Simulation summary

TiTaCoAl5 (P4/mmm, tetragonal) | DFT (r2SCAN) | calculated energy band gap: 0.00 eV
CsKAgBiBr6 (F-43m, cubic) | HSE06@PBE | calculated energy band gap: 2.04 eV
NbWS3Se, sheet | GFN1-xTB (tight binding) | calculated energy band gap: 0.00 eV
K2SiO3 (C2/c, monoclinic) | DFT (PBE) | calculated energy band gap: 2.76 eV
LaAgZn (P-6m2), -1% uniaxial strain along [11-20] | DFT (PBE) | calculated energy band gap: 0.00 eV
TlInBi2F8 (Cm, monoclinic), uniaxial strain ∥ [100]: +0.5% | HSE06@PBE | calculated energy band gap: 4.28 eV
Ba3SeTe2 (P3m1, trigonal), 31% unlike-species pairs, P3m1 ordering | DFT (PBE) | calculated energy band gap: 1.67 eV
In4P3As (Amm2, orthorhombic) | GW (G0W0 from PBE) | calculated energy band gap: 0.84 eV
Pb2Hf2N3F3 (Pmmm, orthorhombic), at a pressure of 16 GPa | r²SCAN+rVV10 | calculated energy band gap: 0.00 eV
GaAl2Sb3 (P3m1, trigonal), at a pressure of 2 GPa | GW (G0W0 from PBE) | calculated energy band gap: 1.18 eV
Rb4ZnPAs (R3m, rhombohedral) | HSE06@PBE | calculated energy band gap: 1.28 eV
Sn4As3 (R-3m), +3.6% uniaxial strain along [1-100] | optB88-vdW | calculated energy band gap: 0.00 eV [experiment: unstrained Sn4As3 (laitakarite type, R-3m): band gap = 0 eV (a metal, no gap)]
CdSc2Se4, free-standing 2D crystal | DFT (PBE) | calculated energy band gap: 1.37 eV
Hf3NbFe8 (P3m1, trigonal), uniaxial strain ∥ [0001]: +1.6% | DFT (PBE) | calculated energy band gap: 0.00 eV
TiSi3O8 (R3m), R3m order with 50% unlike pairs | PBE0 | calculated energy band gap: 6.75 eV
HgS (P63mc, hexagonal), (0001) plane strained biaxially by +1.5% | WC | calculated energy band gap: 0.00 eV [experiment: unstrained HgS (α (cinnabar, hexagonal), P3121): band gap = 2.0 eV]